Calculated properties

WC predicts that LuTaO4 (P-4m2, #115) has a formation energy of -3.32 eV per atom.
MACE-MPA-0 (machine-learned potential) predicts that Ti6IrAg (Pm-3) has a formation energy of -0.26 eV per atom.
MACE-MPA-0 (machine-learned potential) gives LiInTe2 (Fd-3m, #227) a formation energy of -0.55 eV per atom.
MACE-MPA-0+D3(BJ) (machine-learned potential) predicts that Y2Si2O7 (P21/m, #11) has a formation energy of -3.45 eV per atom.
SevenNet-l3i5 (machine-learned potential) gives ZrHfO4 (P21212) a formation energy of -3.43 eV per atom.
r²SCAN predicts that Hf2Zr3O10 (R-3m) (remark: doubtful: it includes the strain energy of another functional's geometry) has a formation energy of -3.78 eV per atom.
RPBE predicts that ScInN2 (Cm, #8) has a formation energy of -0.83 eV per atom.
WC gives Ni2GeSi (Pmn21) (remark: doubtful: it includes the strain energy of another functional's geometry) a formation energy of -0.45 eV per atom.
RPBE gives Sn3N4 (P31c, #159) (remark: doubtful: it includes the strain energy of another functional's geometry) a formation energy of 0.48 eV per atom.
r²SCAN gives marcasite-type OsAs2 a formation energy of -0.30 eV per atom.
PBEsol predicts that Ge13Si3 (P3m1) has a formation energy of 0.02 eV per atom.
PBEsol predicts that NaLaSn2O6 (P4/mmm, #123) has a formation energy of -2.15 eV per atom.
PBEsol gives VWO5 (I4mm, #107) (remark: doubtful: it includes the strain energy of another functional's geometry) a formation energy of -2.08 eV per atom.
PBEsol gives MnFePt2Ni4 (Pmmm, #47) (remark: doubtful: it includes the strain energy of another functional's geometry) a formation energy of -0.18 eV per atom.
optB88-vdW predicts that BaCd2S3 (Cmmm, #65) has a formation energy of -1.05 eV per atom.
WC gives Cu2HgSnS4 (I-42m, #121) a formation energy of -0.36 eV per atom.
r2SCAN+D3(BJ) gives LiBaBi (P-62m, #189) (remark: doubtful: it includes the strain energy of another functional's geometry) a formation energy of -0.98 eV per atom.
PET-OMat-S (machine-learned potential) gives TaVAsP (Imm2, #44) a formation energy of -0.62 eV per atom.
r²SCAN gives A15 Cr3Si a formation energy of -0.15 eV per atom. Measurements on Cr3Si (Pm-3n) find a formation enthalpy of -30 kcal/mol (298 K).
r²SCAN gives Pb2SnSe2Te (Immm, #71) a formation energy of -0.52 eV per atom.
SevenNet-l3i5+D3(BJ) (machine-learned potential) predicts that NaLiTaNbO6 (R3) has a formation energy of -2.59 eV per atom.
PBEsol gives CuAuBr2 (R-3m, #166) a formation energy of -0.02 eV per atom.
PET-MAD-S 1.6 (machine-learned potential) predicts that TiTa2Nb3N6 (P3m1, #156) has a formation energy of -1.45 eV per atom.
PBEsol predicts that ScNbB2 (Pmc21, #26) has a formation energy of -0.65 eV per atom.